Mg24Zn7MnTe32 (P-43m); HSE06; calculated band gap: 2.80 eV
Ce2Ni5Cu5 (Pmmm), (001) surface; RPBE; adsorption energy of H by RPBE: -0.58 eV; adsorption energy of CH3 by RPBE: 0.25 eV; adsorption energy of H less that of CH3 by RPBE: -0.83 eV
lead(II) arsenate (Pb3(AsO4)2) (R-3m); DD-RSH-CAM with spin-orbit coupling; calculated band gap: 4.79 eV
Ta2V3Ru (R-3m); r²SCAN+rVV10; calculated band gap: 0.00 eV
Rb6CdO4 (P63mc); r²SCAN+rVV10; density: 4.75 g/cm³; energy above competing phases: -44 meV/atom; cohesive energy: 2.85 eV/atom
Sc2Ti3Ge4 (P21/c), (100) face; r2SCAN; surface energy: 1.47 J/m²
cadmium silicon phosphide (CdSiP2) (I-42d); HSE06; calculated least direct gap: 1.98 eV; vs observed: smallest direct gap = 2.71 eV (300 K, reflectance spectra)
Ti2ZnAl (P4/mmm), (001) surface; PBEsol; surface energy: 2.03 J/m²
Pb2P3O10 (Cm), (110) face; r2SCAN; surface energy: 0.44 J/m²
Sr6BiAl(BO3)6 (R-3); r2SCAN; bulk modulus: 89 GPa
cubic SrVO3; r²SCAN+U; largest atomic moment: 0.87 μB; magnetisation: 0.21 T; size of the spin polarisation at Fermi level: 100 %; lead of parallel spins over the best other order: 26.5 meV per magnetic atom
CsZnInSe3 (Cmcm); r²SCAN+rVV10; formation energy: -1.00 eV per atom